At the PET-MAD-S 1.6 (machine-learned potential) level, orthorhombic InGa<sub>4</sub>As<sub>4</sub>Bi [Imm2] shows a lowest optical-branch frequency at the BZ center (negative for an imaginary mode) of 43.95 1/cm, an average κ<sub>L</sub> at room temperature of 10.52 W m-1 K-1 and an average lattice thermal conductivity of the isotopically pure crystal at room temperature of 10.63 W m-1 K-1.
At the HISS level, NiAs-type SnCu (-1% biaxial strain parallel to (0001)) shows a lowest optical-branch frequency at the BZ center (negative for an imaginary mode) of 100.0 1/cm.
At the PET-OMat-S (machine-learned potential) level, orthorhombic V<sub>2</sub>Al [Cmcm] shows a lowest optical-branch frequency at the BZ center (negative for an imaginary mode) of 143.8 1/cm.
At the DFT (PBEsol) level, trigonal Fe<sub>2</sub>Zn<sub>3</sub> [P-3m1] shows a lowest optical-branch frequency at the BZ center (negative for an imaginary mode) of 69.22 1/cm.
According to DFT (PBEsol), rhombohedral KAcSeTe [R3m] has a lowest optical-branch frequency at the BZ center (negative for an imaginary mode) of 80.35 1/cm, an orientationally averaged electronic relative permittivity ε<sub>r</sub>,∞ of 5.626, a zero-frequency electronic refractive index (directional average) of 2.372 and an optical anisotropy Δn (n<sub>e</sub> − n<sub>o</sub>) of -0.335.
According to r2SCAN meta-GGA, orthorhombic Mo<sub>2</sub>SiGe [Pmmm] has a lowest optical-branch frequency at the BZ center (negative for an imaginary mode) of -133.2 1/cm.
At the r2SCAN+D3(BJ) level, trigonal Zr<sub>3</sub>S<sub>2</sub>Se<sub>4</sub> [P3m1] shows a lowest optical-branch frequency at the BZ center (negative for an imaginary mode) of 21.79 1/cm.
According to rVV10, YSeI [Pmmn] (-3% biaxial strain in the (001) plane, other dimensions held) has a lowest optical-branch frequency at the BZ center (negative for an imaginary mode) of 38.82 1/cm.
According to HSE06 hybrid DFT, Ca2SrCl6 [P-62m] (on the lattice of Ca2SrBr6) has a lowest optical-branch frequency at the BZ center (negative for an imaginary mode) of -113.2 1/cm.
At the HSE06 hybrid DFT level, orthorhombic In<sub>2</sub>Ga<sub>3</sub>P<sub>2</sub>As<sub>3</sub> [Imm2] (+1% biaxial strain parallel to (001)) shows a lowest optical-branch frequency at the BZ center (negative for an imaginary mode) of 53.57 1/cm.
At the MACE-MPA-0 (machine-learned potential) level, triclinic CuMn<sub>2</sub>As<sub>2</sub>O<sub>8</sub> [P-1] (constrained to the CuZn<sub>2</sub>As<sub>2</sub>O<sub>8</sub> lattice) shows a lowest optical-branch frequency at the BZ center (negative for an imaginary mode) of 87.02 1/cm.
At the HSE06 hybrid DFT level, orthorhombic Ga<sub>3</sub>AlPSb<sub>3</sub> [Amm2] (constrained to the Ga<sub>3</sub>AlPAs<sub>3</sub> lattice) shows a lowest optical-branch frequency at the BZ center (negative for an imaginary mode) of -35.38 1/cm.